DFT results

| crystal | system | method | remark | oxygen-17 isotropic hyperfine coupling (HFC) [MHz] | ¹⁷O hyperfine tensor eigenvalue closest to zero [MHz] | intermediate-magnitude principal value of the ¹⁷O hyperfine tensor [MHz] | ¹⁷O hyperfine principal value (largest in magnitude) [MHz] |
|---|---|---|---|---|---|---|---|
| a-InGaZnO4 (low density, 5.24 g/cc) | O atom (neighbours Ga at 2.00 Å (which has 4 O), Ga at 2.01 Å (5 O), In at 2.18 Å (4 O), In at 2.24 Å (4 O); 3.16 Å from the defect) at an O vacancy (charge +1; the missing O was bonded to 2 In and 2 Zn; nearest metals In at 2.2 Å, Zn at 2.4 Å, In at 2.5 Å, Zn at 2.6 Å and Ga at 3.7 Å) | LAK on r2SCAN geometries | not checked against measurements; a learned potential made the glass; this form is never the stable one in HSE06 | -137 | -117 | -117 | -177 |
| amorphous Ga2O3 (a-Ga2O3) | O atom (neighbours Ga at 1.83 Å (which has 4 O), Ga at 1.87 Å (5 O), Ga at 2.21 Å (5 O); 2.31 Å from the defect) at interstitial H (charge 0; as unbonded H; nearest metals Ga at 2.4 Å, Ga at 2.4 Å, Ga at 2.5 Å, Ga at 2.7 Å and Ga at 3.0 Å) | HSE06 on r2SCAN geometries | a learned potential made the glass; this form is never the stable one in HSE06 | -29.2 | -18.1 | -18.9 | -50.6 |
| amorphous Ga-Zn oxide (Ga:Zn = 1:5) | O atom (neighbours Ga at 1.86 Å (which has 3 O), Zn at 2.02 Å (4 O), Zn at 2.07 Å (4 O), Zn at 2.10 Å (4 O); 2.69 Å from the defect) at an O vacancy (charge +1; the missing O was bonded to 2 Ga and 1 Zn; nearest metals Ga at 1.8 Å, Ga at 2.0 Å, Zn at 2.6 Å, Zn at 3.0 Å and Zn at 3.4 Å) | HSE06 on r2SCAN geometries | not checked against measurements; a learned potential made the glass; this form is never the stable one in HSE06 | -32.0 | -22.6 | -22.8 | -50.6 |
| amorphous indium-gallium oxide (1:1 In:Ga) | O atom (neighbours Ga at 1.84 Å (which has 4 O), In at 2.02 Å (3 O), In at 2.25 Å (5 O); 4.25 Å from the defect) at interstitial H (charge 0; as a hydroxyl; nearest metals Ga at 2.4 Å, Ga at 2.6 Å, In at 2.7 Å, In at 2.8 Å and Ga at 2.8 Å) | r2SCAN meta-GGA | not checked against measurements; a learned potential made the glass; this form is never the stable one in HSE06 | -42.1 | -31.8 | -32.3 | -62.2 |